gas-phase dissociative electron attachment e⁻ + TiF4(NHMe2) → TiF4⁻ + HNMe2
functional: PBE0-D3(BJ)//ωB97X-D3(BJ)
remark: not checked against measurements
thermodynamic threshold (T = 0 K): -0.65 eV

dissociative ionization of gas-phase BF(OH)$_2$ by electron impact to give B(OH)$_2$⁺ + F + 2e⁻
functional: PBE0-D3(BJ)//ωB97X-D3(BJ)
remark: not checked against measurements
thermodynamic threshold (T = 0 K): 13.89 eV

the gas-phase dissociative ionization e⁻ + HfCl(NMe2) → Hf(NMe2) + Cl⁺ + 2 e⁻
functional: B2GP-PLYP-D3(BJ)//ωB97X-D3(BJ)
remark: not checked against measurements; the spin-orbit correction may lower a closed shell slightly too much
thermodynamic threshold (T = 0 K): 18.18 eV

the gas-phase dissociative ionization e⁻ + TaHCl3 → TaHCl2 + Cl⁺ + 2 e⁻
functional: r²SCAN-D4//ωB97X-D3(BJ)
remark: not checked against measurements
thermodynamic threshold (T = 0 K): 17.70 eV

gas-phase dissociative electron attachment e⁻ + Ta(NtBu)(OH) → Ta(NtBu)⁻ + OH
functional: B2GP-PLYP-D3(BJ)//ωB97X-D3(BJ)
remark: not checked against measurements; spin-contaminated
thermodynamic threshold (T = 0 K): 4.84 eV

gas-phase dissociative electron attachment e⁻ + SiH2(NHtBu)2 → SiH(NHtBu)2⁻ + H
functional: ωB97M-V//ωB97X-D3(BJ)
remark: not checked against measurements
thermodynamic threshold (T = 0 K): 2.92 eV

gas-phase dissociative electron attachment e⁻ + Si(OH)2(OEt) → Si(OH)(OEt) + OH⁻
functional: CCSD(T)//ωB97X-D3(BJ)
remark: not checked against measurements
thermodynamic threshold (T = 0 K): 1.60 eV

gas-phase dissociative electron attachment e⁻ + Mo(CO)4(NMe3) → Mo(CO)3(NMe3)⁻ + CO
functional: B2GP-PLYP-D3(BJ)//ωB97X-D3(BJ)
remark: not checked against measurements
thermodynamic threshold (T = 0 K): 0.87 eV

the gas-phase dissociative electron attachment e⁻ + RuF3(NH2) → RuF3⁻ + NH2
functional: CCSD(T)//ωB97X-D3(BJ)
remark: not checked against measurements; a ground state's spin is unsure
thermodynamic threshold (T = 0 K): -0.62 eV

gas-phase ion-pair formation e⁻ + 1,4-C6H4(NH2)2 → C6H6N⁺ (SMILES Nc1cc[c]cc1) + NH2⁻ + e⁻, parent molecule: 1,4-diaminobenzene
functional: B2GP-PLYP-D3(BJ)//ωB97X-D3(BJ)
remark: not checked against measurements
thermodynamic threshold (T = 0 K): 11.40 eV

gas-phase dissociative ionization e⁻ + SiEt(OMe)3 → Si(OMe)3⁺ + C2H5 + 2 e⁻
functional: PBE0-D3(BJ)//ωB97X-D3(BJ)
remark: not checked against measurements
thermodynamic threshold (T = 0 K): 9.95 eV

gas-phase dissociative ionization e⁻ + AlH(nPr) → AlH + nPr⁺ (rearranged) + 2 e⁻
functional: r²SCAN-D4//ωB97X-D3(BJ)
remark: not checked against measurements
thermodynamic threshold (T = 0 K): 9.12 eV

dissociative electron attachment to gas-phase WF$_4$ yielding F⁻ and WF$_3$
functional: B2GP-PLYP-D3(BJ)//ωB97X-D3(BJ)
remark: not checked against measurements; a ground state's spin is unsure
thermodynamic threshold (T = 0 K): 2.12 eV

gas-phase ion-pair formation e⁻ + GaCl2(NEtMe) → GaCl(NEtMe)⁺ + Cl⁻ + e⁻
functional: B2GP-PLYP-D3(BJ)//ωB97X-D3(BJ)
remark: not checked against measurements
thermodynamic threshold (T = 0 K): 7.73 eV

the gas-phase dissociative electron attachment e⁻ + YH(NHMe)2 → Y(NHMe)2 + H⁻
functional: B2GP-PLYP-D3(BJ)//ωB97X-D3(BJ)
remark: not checked against measurements
thermodynamic threshold (T = 0 K): 2.43 eV

reaction Ir(CO)(PF$_3$)(g) + e⁻ → Ir(CO)⁻(g) + PF$_3$(g)
functional: ωB97M-V//ωB97X-D3(BJ)
remark: not checked against measurements; unsure, as CCSD(T) disagrees; includes a large, rough spin-orbit shift
thermodynamic threshold (T = 0 K): 0.94 eV

dissociative ionization of gas-phase CrO(OH) by electron impact to give Cr(OH)⁺ + O + 2e⁻
functional: ωB97M-V//ωB97X-D3(BJ)
remark: not checked against measurements; unsure, as CCSD(T) disagrees
thermodynamic threshold (T = 0 K): 12.58 eV

gas-phase dissociative electron attachment e⁻ + MoCl3(OMe) → MoCl2(OMe) + Cl⁻
functional: B2GP-PLYP-D3(BJ)//ωB97X-D3(BJ)
remark: not checked against measurements
thermodynamic threshold (T = 0 K): -0.05 eV

gas-phase ion-pair formation e⁻ + HfCp(NMe2)3 → HfCp(NMe2)2⁺ + NMe2⁻ + e⁻
functional: ωB97M-V//ωB97X-D3(BJ)
remark: not checked against measurements
thermodynamic threshold (T = 0 K): 8.67 eV

gas-phase dissociative ionization e⁻ + BMe(OMe)2 → BMe(OMe) + OCH3⁺ (rearranged) + 2 e⁻
functional: B2GP-PLYP-D3(BJ)//ωB97X-D3(BJ)
remark: not checked against measurements
thermodynamic threshold (T = 0 K): 12.87 eV

gas-phase dissociative ionization e⁻ + BMe2(NEtMe) → BMe(NEtMe)⁺ + CH3 + 2 e⁻
functional: r²SCAN-D4//ωB97X-D3(BJ)
remark: not checked against measurements
thermodynamic threshold (T = 0 K): 9.62 eV

gas-phase dissociative ionization e⁻ + SiMeF2 → SiF2⁺ + CH3 + 2 e⁻
functional: PBE0-D3(BJ)//ωB97X-D3(BJ)
remark: not checked against measurements
thermodynamic threshold (T = 0 K): 12.56 eV

gas-phase ion-pair formation e⁻ + SiH2MeCl → SiH2Me⁺ + Cl⁻ + e⁻
functional: r²SCAN-D4//ωB97X-D3(BJ)
remark: not checked against measurements
thermodynamic threshold (T = 0 K): 8.63 eV

gas-phase dissociative ionization e⁻ + ZnEt(tBu) → ZnEt + tBu⁺ + 2 e⁻
functional: B2GP-PLYP-D3(BJ)//ωB97X-D3(BJ)
remark: not checked against measurements
thermodynamic threshold (T = 0 K): 9.18 eV